NbSe$_{3}$TeW in Pm, no. 6
functional: r²SCAN+rVV10
remark: doubtful: it includes the strain energy of another functional's geometry
formation energy per atom: -0.62 eV/atom

SeTeW in P6$_{3}$mc, no. 186, two-dimensional crystal, 2 layers
functional: HSE03
remark: doubtful: the step to a band edge, which was taken from another method's bands, may not hold here
electron affinity: 3.19 eV

HfSTe in P-6m2, neutral Te-on-S antisite, 24-atom cell, from the pure elements
functional: MACE-MPA-0 (machine-learned potential)
remark: doubtful: it includes the strain energy of another functional's geometry
ΔE$_{f}$: 1.01 eV

WS$_{2}$ (tungsten disulfide), two-dimensional crystal
functional: HSE03
ionization energy: 6.05 eV

Hg2STe in R3m, Sb substituting for Te, 1 in 7
functional: DFT (LDA)
DOS within ~0.4 eV of E$_{F}$: 0.182 states/eV per atom

AgAuNa$_{6}$O$_{2}$ in Fm$\bar{3}$m, no. 225
functional: DFT-PBEsol
density ρ: 4.124 g/cm^3
mean distance to the closest neighbouring atom: 2.475 Å
unit-cell edge length a: 9.144 Å
average distance from Au to its 12 nearest neighbors: 3.233 Å
average distance from Ag to its 12 nearest neighbors: 3.233 Å

chalcopyrite AgInSe2 in I-42d, (110) surface, 8.6 Å film
functional: PBEsol+D3(BJ)-ATM
surface formation energy: 0.54 J m-2

MoSSe in P-6m2, Sb substituting for Mo (next to 6 S), 1 in 8
functional: r²SCAN+rVV10
remark: doubtful
net spin magnetisation per cell: 0.157 μB
maximum spin magnetic moment on a single atom: 0.046 μB